1. antimony sulfide [C2/m], bismuth incorporated on the sulfur sublattice (3-fold site), sublattice concentration 1/18: r²SCAN+D3(BJ) unit-cell edge length b 3.826 Å, lattice parameter c 9.402 Å, average distance from the dopant site to its 3 nearest neighbors 2.985 Å
2. GeSi2O6 [C2], silver incorporated on the silicon sublattice, sublattice concentration 1/8: PBE unit-cell edge length b 4.896 Å, lattice parameter c 5.779 Å, average distance from the dopant site to its 4 nearest neighbors 1.988 Å